When CH7Ga3O [P-1] (-3.6% biaxial strain in the (010) plane, other dimensions held) is calculated with LDA, the calculated minimum direct energy gap is 2.467 eV.
When PbHfSiO5 [C2/c] is calculated with r²SCAN, the average volume per atom is 13.6 Å³ per atom.
When Ge3SiC4 [Pm] is calculated with GGA-PBEsol, the E_form is 0.76 eV atom⁻¹.
We ran HISS on NbMnCdZnO6 [P1, #1] (↑↓↑↓ spin stacking of (010) planes) and found that its calculated band gap E_g is 3.74 eV.
When C10H8I2N2Pd [C2/c, #15] is calculated with HSE (remark: doubtful), the hole effective mass m_h* harmonically averaged over directions is 3.328 mₑ.
We ran BEEF-vdW on intermetallic Zr3Ni4 [I4/mmm, #139] and found that its E_form is -0.33 eV atom⁻¹.
When orthorhombic MgSiN2 [Pna21] (at 2 GPa) is calculated with MN15, the strong-absorption onset (α = 10 μm⁻¹) is 8.411 eV, the R(589 nm) is 9.076 %, the n(589 nm) is 1.862, the imaginary part of the refractive index at 589 nm is 0.000, the n(193 nm) is 2.097 and the imaginary part of the refractive index at 193 nm is 0.000.
When MgGe2Sn2O5 [Cm] (on the lattice of MgCd2Sn2O5) is calculated with HSE (remark: doubtful: a control may not isolate what it is meant to, or may not be quite as described), the calculated band gap E_g is 2.06 eV.
When Sc2Mn2Ga2C (scandium manganese gallium carbide) [C2/m, #12] (under 20 GPa pressure) is calculated with MACE-MPA-0 (machine-learned potential) (remark: doubtful: it relaxed to a cell whose proportions differ from the given one's by over 8%), the average volume per atom is 12.9 Å³ per atom.
When CuAu-ordered InGaP2 [P-4m2] is calculated with r²SCAN, the C33 is 118.2 GPa, the C44 is 56.62 GPa, the VRH Poisson's ratio is 0.262, the Vickers hardness H_V from an empirical formula is 6.586 GPa, the polycrystalline longitudinal sound velocity is 5.501 km s⁻¹ and the speed of sound (shear waves, polycrystal) is 3.122 km s⁻¹.
When Li2SnF6 (lithium hexafluorostannate) [P321, #150] ((10-10)-plane biaxial strain: +2%, cell clamped out of plane) is calculated with GW (G0W0@PBEsol), the calculated band gap E_g is 9.60 eV.
We ran PBEsol+SOC on Sc3Co2Al4 [P-6] (spins alternating (0001) planes) and found that its mean density of states in a window of roughly ±0.2 eV centred on E_F is 0.672 states/eV per atom, its largest single-site spin moment (m_max) is 0.513 μB and its maximum absolute local orbital moment is 0.017 μB.